Simulation summary

At the r²SCAN level, CsRbZnF5 (space group Pmmm) shows a dNN(Zn–F) of 1.88 Å, a dNN(Rb–F) of 2.95 Å and a dNN(Cs–F) of 3.10 Å.
At the r²SCAN level, Hf2MnSi2 (space group C2/m) shows a dNN(Mn–Si) of 2.32 Å, a nearest-neighbour Si–Si distance of 2.37 Å and a dNN(Hf–Si) of 2.68 Å.
According to r²SCAN, Y7Rh2S2 (space group Imm2) has a dNN(Y–Rh) of 2.78 Å and a dNN(Y–S) of 2.89 Å.
At the r²SCAN+U level, NaUICl4 (space group C2/m) shows a dNN(U–Cl) of 2.57 Å, a dNN(Na–Cl) of 2.74 Å and a dNN(U–I) of 3.11 Å.
At the r²SCAN level, Mo5B3 (space group I4/mcm) shows a nearest-neighbour B–B distance of 1.95 Å and a dNN(Mo–B) of 2.32 Å.
At the r²SCAN level, TiTa2W8 (space group C2/m) shows a nearest-neighbour W–W distance of 2.72 Å, a dNN(Ti–W) of 2.74 Å and a dNN(Ta–W) of 2.76 Å.
According to r²SCAN+rVV10, Cu3CdCl8 (space group C2/m) has a dNN(Cu–Cl) of 2.29 Å and a dNN(Cd–Cl) of 2.52 Å.
According to r²SCAN+U+rVV10, Fe2ZrI8 (space group C2/m) has a dNN(Fe–I) of 2.63 Å and a dNN(Zr–I) of 2.80 Å.
According to r²SCAN, Mg2PdAu (space group P4/mmm) has a dNN(Mg–Pd) of 2.75 Å and a dNN(Mg–Au) of 2.82 Å.
At the r²SCAN level, SrAgSi3 (space group I4mm) shows a nearest-neighbour Si–Si distance of 2.51 Å, a dNN(Ag–Si) of 2.56 Å and a dNN(Sr–Si) of 3.32 Å.
According to r²SCAN, Ba2Au4Ga3Ge (space group P-4m2) has a dNN(Au–Ga) of 2.65 Å, a dNN(Au–Ge) of 2.69 Å and a dNN(Ba–Ga) of 3.46 Å.
At the r²SCAN+rVV10 level, CdGe3Br8 (space group R-3m) shows a dNN(Cd–Br) of 2.79 Å and a dNN(Ge–Br) of 2.81 Å.
According to r²SCAN, Ni20Zn3B6 (space group Fm-3m) has a dNN(Ni–B) of 2.05 Å and a dNN(Ni–Zn) of 2.39 Å.
According to r²SCAN, Zr4NiRu3 (space group Pmmm) has a dNN(Zr–Ni) of 2.79 Å and a dNN(Zr–Ru) of 2.81 Å.
According to r²SCAN, KZn3F9 (space group P6/mmm) has a dNN(Zn–F) of 1.92 Å and a dNN(K–F) of 3.19 Å.
At the r²SCAN+rVV10 level, CsAlThSe4 (space group P2_1/m) shows a dNN(Al–Se) of 2.34 Å, a dNN(Th–Se) of 2.91 Å and a dNN(Cs–Se) of 3.48 Å.
At the r²SCAN+rVV10 level, ordered Rb0.5Li0.5GaBr4 (space group R-3) shows a dNN(Ga–Br) of 2.33 Å, a dNN(Li–Br) of 2.75 Å and a dNN(Rb–Br) of 3.78 Å.
At the r²SCAN+U level, LuMnF7 (space group P2_1/m) shows a dNN(Mn–F) of 1.78 Å and a dNN(Lu–F) of 2.10 Å.
At the r²SCAN level, Ca4Pt3Ge (space group Pmm2) shows a dNN(Pt–Ge) of 2.47 Å, a nearest-neighbour Pt–Pt distance of 2.74 Å and a dNN(Ca–Pt) of 2.87 Å.
At the r²SCAN level, CaAg8Al4 (space group I4/mmm) shows a nearest-neighbour Al–Al distance of 2.68 Å, a dNN(Ag–Al) of 2.69 Å and a dNN(Ca–Ag) of 3.20 Å.
According to r²SCAN, YVO4 (yttrium vanadate) (space group Cmcm) has a dNN(V–O) of 1.67 Å and a dNN(Y–O) of 2.25 Å.
According to r²SCAN, YScW4 (space group F-43m) has a nearest-neighbour W–W distance of 2.73 Å, a dNN(Sc–W) of 3.20 Å and a dNN(Y–W) of 3.20 Å.
At the r²SCAN level, LiAg2CuCl4 (space group Pmn21) shows a dNN(Cu–Cl) of 2.30 Å, a dNN(Li–Cl) of 2.35 Å and a dNN(Ag–Cl) of 2.57 Å.
According to r²SCAN, Au2PdGa (space group Fmmm) has a dNN(Pd–Ga) of 2.51 Å and a dNN(Au–Ga) of 2.63 Å.
According to r²SCAN, Pt5Cu3 (space group P1) has a dNN(Pt–Cu) of 2.63 Å and a nearest-neighbour Pt–Pt distance of 2.67 Å.
At the r²SCAN+rVV10 level, Bi2MnSe4 (manganese bismuth selenide) (space group C2/m) shows a dNN(Mn–Se) of 2.71 Å and a dNN(Bi–Se) of 2.83 Å.
According to r²SCAN, GdYbAgS3 (space group C2/m) has a dNN(Ag–S) of 2.47 Å, a dNN(Gd–S) of 2.76 Å and a dNN(Yb–S) of 2.90 Å.
At the r²SCAN level, Zr6PtZn5 (space group Immm) shows a dNN(Zr–Zn) of 2.85 Å and a dNN(Zr–Pt) of 2.88 Å.
At the r²SCAN level, Sr3AuIn (space group C2/m) shows a nearest-neighbour In–In distance of 3.05 Å and a dNN(Sr–Au) of 3.15 Å.
According to r²SCAN, BaCa2Zn (space group Cmcm) has a dNN(Ca–Zn) of 3.17 Å and a dNN(Ba–Zn) of 3.52 Å.
At the r²SCAN level, Mo3Fe2N (space group P4_132) shows a dNN(Mo–N) of 2.10 Å and a nearest-neighbour Fe–Fe distance of 2.48 Å.
At the r²SCAN level, Sr2Pd2Au15 (space group R-3m) shows a nearest-neighbour Au–Au distance of 2.75 Å, a nearest-neighbour Pd–Pd distance of 2.75 Å and a dNN(Sr–Pd) of 3.30 Å.